Calculated properties

monoclinic SnGeSi2O8 [Pm, No. 6], +2% (010) biaxial strain, out-of-plane dimension fixed by DFT-PBEsol → calculated minimum direct band gap 1.582 eV
HfTi3O8 [Cmmm], +1% biaxial strain in the (001) plane, other dimensions held by GFN1-xTB (tight binding) → calculated minimum direct band gap 1.494 eV
cubic hafnium silicate [F-43m, No. 216] by DFT-r2SCAN → calculated minimum direct band gap 5.360 eV
rhombohedral ZnCdSn2O6 [R3, No. 146], pressurized to 10 GPa by DFT-PBE → calculated minimum direct band gap 1.624 eV
orthorhombic CdSn2O5 [Cmcm, No. 63], -4.5% (001) biaxial strain, out-of-plane dimension fixed by PBE0 → calculated minimum direct band gap 3.459 eV
monoclinic Mo2SSe2Te [Pm, No. 6], uniaxially strained by -3% along [010] by HSE06@PBE → calculated minimum direct band gap 1.335 eV
ilmenite lithium niobate, +2.4% biaxial strain parallel to (10-10) by DFT-PBE → calculated minimum direct band gap 3.906 eV [lab value: unstrained LiNbO3 (R3c): smallest direct gap 3.8 eV (single crystal, optical absorption)]
orthorhombic MgCoGeO4 [Imma, No. 74], +0.5% biaxial strain parallel to (010) by DFT-HSE06 → calculated minimum direct band gap 3.576 eV, maximum spin magnetic moment on a single atom 2.502 μ_B
ScHO2 [Cmc21] by PBE0 → calculated minimum direct band gap 7.054 eV
ilmenite-type magnesium metastannate [R-3, No. 148] by revPBE → calculated minimum direct band gap 3.082 eV
TaSbV2O10 [Pm] by DFT-HSE06 → calculated minimum direct band gap 3.101 eV
GeSiO4 [Pmn21], +4.5% shear strain between [001] and [100] by HSE06@PBE → calculated minimum direct band gap 4.851 eV
tetragonal PbTiO3 [P4mm] by GW (G₀W₀@PBE) → calculated minimum direct band gap 3.781 eV
monoclinic HfWO5 [Pm, No. 6], -1% biaxial strain parallel to (010) by DFT-PBE → calculated minimum direct band gap 0.469 eV
monoclinic HZO [Pc, No. 7], -2.4% biaxial strain parallel to (001) by HSE06@PBE → calculated minimum direct band gap 6.155 eV
CdGeCl6, sheet by DFT-HSE06 → calculated minimum direct band gap 4.133 eV